Simulation summary

When interstitial hydrogen near the 4H-SiC(0001)/Al2O3 interface (d = 2.4 Å into a-Al2O3, interface 2 (4H-SiC C face, (000-1)), 1O bonded at charge +1, 2Al bonded at charge -1) is calculated with HSE06 (remark: one site in one model; its depth differs with its charge; this method missed its lab check; includes rebonding), the mass-weighted distortion ΔQ (+1/-1) is 16.5 amu^½ Å. When a Ga atom (bonded to 4 O; 2.35 Å from the defect) at interstitial H (charge +1; as a hydroxyl; nearest metals Ga at 2.3 Å, Ga at 2.3 Å, Ga at 2.5 Å, Ga at 2.5 Å and Ga at 3.1 Å) in non-crystalline Ga2O3 is calculated with r²SCAN (remark: such values missed their lab check; a learned potential made the glass), the ⁷¹Ga C_Q is 19.8 MHz and the asymmetry parameter of the nuclear quadrupole interaction is 0.59. We ran BEEF-vdW on rev-vdW-DF2 geometries on an ordered monolayer of the carboxylic acid C12H24O2 (R-COOH → RCOO* + H*, R = undecyl, H* on a surface anion) on clean rutile TiO2 (110) surface (packing density 2.61 molecules/nm², 1 per supercell) (remark: not checked against measurements; sensitive to the slab's thickness) and found that its per-molecule reaction energy ΔE_r (from the uncoated surface and gaseous reactant, ΔE_r < 0 favorable) is -1.92 eV. We ran PBEsol + harmonic transition-state theory on rescaled r2SCAN geometries and vibrations on interstitial Ar diffusion in Pd in Fm-3m (ground state Ar on a Pd site with the Pd atom pushed out, 1 bar Ar, dilute limit, no compound formation) (remark: not checked against measurements; run without spin, though r2SCAN would give the crystal moments; the small cell strains the interstitial, raising its energy; the small cell strains the saddle, raising its energy; a lower path may have been missed; reaching this path from the most stable site may cost more) and found that its log10 P (permeability in atoms/m/s, T = 100 °C) is -108.2, its log10 P (permeability in atoms/m/s, T = 400 °C) is -52.9 and its log10 P (permeability in atoms/m/s, T = 800 °C) is -27.2. When InAs (F-43m) with Sb on 3.12% of the As sites (5.6×10²⁰ cm⁻³) (periodic array of neutral dopants, at the undoped r2SCAN+rVV10 lattice, no spin-orbit coupling) is calculated with HSE06 on r2SCAN geometries (remark: not checked against measurements), the VBM shift upon doping, with host-core alignment is 0.034 eV, the Bloch spectral weight of the VB edge is 98 %, the Sb character at the top of the valence band is 5.9 %, the energy shift of the bottom of the conduction band on doping, with the cores of the host atoms lined up is 0.045 eV, the spectral weight P_Km(k) of the conduction band edge state is 99 % and the Sb character at the bottom of the conduction band is 1.2 %. When the reaction AlH(CH3)2* → AlH(CH3)* + CH3* on Al/Ni-terminated NiAl(110) precovered with 3.0 (EtCp) per nm² (lateral cell area: 1.64 nm²) is calculated with r2SCAN+rVV10//rev-vdW-DF2 (remark: the same calculation in rev-vdW-DF2 missed its lab check on clean surfaces' barriers; the saddle has no imaginary mode on a rigid slab; the clean surface's cell may differ in width), the change in apparent activation energy relative to the clean surface, both measured from the gas phase is 0.68 eV. We ran B2GP-PLYP-D3(BJ)//ωB97X-D3(BJ) on the gas-phase dissociation Ti(CH2tBu)Cl3 → TiCl3 + CH2tBu (remark: not checked against measurements) and found that its bond dissociation energy (BDE) at 0 K is 2.31 eV. When a free-standing 0.65 nm thick (11-20) film of MoP in P-6m2 (thickness: 4 atomic layers, top-side adsorbate: ordered O at 5.6 atoms/nm², temperature: 300 K, transport direction: [1-100]) is calculated with RPBE on rescaled r2SCAN geometries (remark: not checked against measurements; a lower magnetic state may have been missed; functionals differ widely on its moments; very sensitive to the Fermi level), the ballistic-limit G/W is 1.57 G₀/nm, the ballistic conductance per unit cross-sectional area is 0.187 ×10¹⁵ S/m², the ballistic conductance per unit area relative to bulk is 0.312, the σ/σ_bulk in the constant relaxation time approximation with τ = τ_bulk is 0.0872, the relative contribution of the majority spin channel to the total ballistic conductance is 50 % and the G_bal/G_bal,clean along the same crystal direction is 0.515.